Simulation summary

According to r2SCAN+rVV10, vanadium substituting for bismuth in rhombohedral bismuth telluride has a Bader charge of the V atom (defect charge 0) of 1.22 e and a Bader charge of the V atom (defect charge -1) of 1.08 e.